Task: estimate the r²SCAN result for the 102 O atoms in non-crystalline In–Ga–Zn oxide with [In]:[Ga]:[Zn] = 4:1:1 (defect-free, quenched sample 5) (remark: not checked against measurements; a learned potential made the glass).
Answer: standard deviation over atoms of the initial-state O 1s shift 0.30 eV, lowest initial-state O 1s binding-energy shift (relative to their mean) -0.82 eV and highest initial-state O 1s binding-energy shift (relative to their mean) 0.86 eV